Computed values

* orthorhombic In5GaN6 (space group Pmm2, #25), +3% biaxial strain in the (001) plane: MACE-MPA-0 (machine-learned potential) strain energy 10.71 meV atom⁻¹, mean biaxial stress (tension positive) 3.633 GPa
* cubic lanthanum aluminum oxide, +0.8% uniaxial strain along [111]: DFT (r2SCAN) strain energy 0.802 meV atom⁻¹, uniaxial stress (tension positive) 3.171 GPa
* InGaP2 (space group P3m1), -3% biaxial strain in the (0001) plane: GFN1-xTB (tight binding) strain energy 19.79 meV atom⁻¹, mean biaxial stress (tension positive) -4.550 GPa
* Zr4TaNbMo2N8 (space group Fmm2), +1% biaxial strain in the (001) plane: PET-MAD-S 1.6 (machine-learned potential) strain energy 3.793 meV atom⁻¹, mean biaxial stress (tension positive) 5.414 GPa
* wurtzite ZnS (space group P63mc), -1% biaxial strain in the (0001) plane: DFT-PBE strain energy 2.211 meV atom⁻¹, mean biaxial stress (tension positive) -1.415 GPa
* tetragonal Sn5MgO6 (space group P4mm, #99), -0.8% biaxial strain in the (001) plane: DFT (LDA) strain energy 1.211 meV atom⁻¹, mean biaxial stress (tension positive) -1.457 GPa
* orthorhombic FeNiB2 (space group Pmn21, #31), +2% biaxial strain in the (001) plane: DFT (LDA) strain energy 9.780 meV atom⁻¹, mean biaxial stress (tension positive) 10.07 GPa
* orthorhombic germanium(IV) selenide (space group Fdd2, #43), +2.25% biaxial strain in the (001) plane: SevenNet-0 (machine-learned potential) (remark: doubtful: it relaxed to a cell whose proportions differ from the given one's by over 8%) strain energy 1.611 meV atom⁻¹, mean biaxial stress (tension positive) 0.316 GPa
* ordered In0.5Ga0.5Se, freestanding sheet, +0.75% biaxial strain in its plane: MACE-MPA-0 (machine-learned potential) strain energy 0.937 meV atom⁻¹, mean normal membrane stress (tension positive) 0.570 N/m
* hexagonal HfTaAl3C4 (space group P-6m2, #187), +0.8% uniaxial strain along [1-100]: SevenNet-l3i5 (machine-learned potential) strain energy 0.598 meV atom⁻¹, uniaxial stress (tension positive) 2.094 GPa
* rhombohedral BaSrHfZrO6 (space group R-3m, #166), -1% uniaxial strain along [1-100]: DFT-PBEsol strain energy 1.046 meV atom⁻¹, uniaxial stress (tension positive) -2.451 GPa
* sphalerite-type cadmium(II) telluride, -1.5% biaxial strain in the (001) plane: PET-OMAD-S (machine-learned potential) strain energy 1.953 meV atom⁻¹, mean biaxial stress (tension positive) -0.603 GPa